1. Sc₆Te₃SeS₂(010) slab [C2/m], film thickness 17.4 Å: GGA-PBEsol work function φ 3.26 eV
2. MnAlB [C2/m]: HSE06 hybrid DFT calculated widest gap in the density of states around E_F 0.658 eV, calculated energy of the lowest unoccupied state relative to the highest occupied state 0.658 eV
3. Hg₂Zn₂OF₆ [Fd3̄m], neutral missing fluorine atom (v_F), simulation box of 44 atoms: HSE06 hybrid DFT calculated widest gap in the density of states around E_F 2.183 eV, calculated energy of the lowest unoccupied state relative to the highest occupied state 0.000 eV
4. HfZrVS₆ [P312]: GGA-PBEsol electronic density of states near the Fermi level (within about 0.2 eV) 0.531 states/eV per atom, degree of spin polarisation around E_F 95.72 %, highest spin magnetic moment among all atomic sites 1.315 μ_B
5. GeBrAt [P3m1], neutral missing astatine atom (v_At), simulation box of 27 atoms: rVV10 calculated widest gap in the density of states around E_F 1.054 eV, calculated energy of the lowest unoccupied state relative to the highest occupied state 0.000 eV
6. CuAuF₅ [C2/c], neutral missing copper atom (v_Cu), 28-atom cell, μ_i = μ_i(pure element): SevenNet-0 (machine-learned potential) (remark: doubtful: it includes the strain energy of another functional's geometry) formation enthalpy 3.46 eV
7. Pd5Ni [P4/mmm], (101) surface, 10.6 Å film: HISS electronic density of states near the Fermi level (within about 0.2 eV) 0.261 states/eV per atom, degree of spin polarisation around E_F -33.05 %, highest spin magnetic moment among all atomic sites 1.549 μ_B
8. Ti₄CrC₂N₃ [R3m], sulfur substitutional on nitrogen (S_N) (site 1 of 3), 1/12 substitution: r2SCAN+rVV10 electronic density of states near the Fermi level (within about 0.4 eV) 0.288 states/eV per atom, degree of spin polarisation around E_F -12.66 %, highest spin magnetic moment among all atomic sites 2.488 μ_B